Simulation summary

compound	space group	case	method	remark	result
tetragonal KMn₂As₂	#139	Co incorporated on the Mn sublattice (Co_Mn), 1 in every 10 substituted	PBE	-	N(E) within ~0.4 eV of EF 0.558 states/eV per atom; spin polarisation of the electronic states near the Fermi level 11.13 %; net μ_spin per cell 0.260 Bohr magnetons; max. atomic spin moment ms 3.058 Bohr magnetons
cubic Ga₄P₃N	#215	-	PBEsol	-	N(E) within ~0.4 eV of EF 0.043 states/eV per atom; energy of mixing ΔE_mix (reference states: GaP and GaN, both in space group F-43m) 151.7 meV per atom
tetragonal Ti₂SnN₃Br	#123	neutral N monovacancy (V_N) (5-fold site), supercell of 28 atoms	PBE	-	N(E) within ~0.4 eV of EF 0.455 states/eV per atom
monoclinic PbGeSi	#8	-	PBEsol	-	N(E) within ~0.4 eV of EF 0.126 states/eV per atom
rhombohedral Hf₂Zr₂C₃N	#166	Bi incorporated on the Hf sublattice (Bi_Hf), 1 in every 8 substituted	r²SCAN	-	N(E) within ~0.4 eV of EF 0.122 states/eV per atom
bcc Fe	-	substitutional Mo impurity (Mo_Fe), 1 in every 32 substituted	r²SCAN	doubtful	N(E) within ~0.4 eV of EF 0.701 states/eV per atom; spin polarisation of the electronic states near the Fermi level -41.76 %; net μ_spin per cell 77.31 Bohr magnetons; max. atomic spin moment ms 2.772 Bohr magnetons
CoAgCu2	P3m1	-	PBEsol	-	N(E) within ~0.4 eV of EF 0.730 states/eV per atom; spin polarisation of the electronic states near the Fermi level -52.58 %; max. atomic spin moment ms 1.689 Bohr magnetons
monoclinic Ti₂TaNbC₄	#10	-	PBE	-	N(E) within ~0.4 eV of EF 0.323 states/eV per atom